DFT results

Formula, System, Theory, Remark, ΔE_B(Ti 2p3/2) relative to the substrate line [eV]
bare C54-TiSi2(001), "surface Ti atom (bonded to H and 8 Si, and to C and Al of the adsorbate; 0.1 Å above the adsorbate-free surface's top heavy atom) beside intact adsorbed AlMe2(OiPr), coverage 0.64 per nm²", PBEsol ΔSCF on r2SCAN+rVV10 geometries, "its lab check passed, but had no case like this; the thin slab distorts; the surface is metastable, as it has a lower form; a bond of the surface opens", 0.63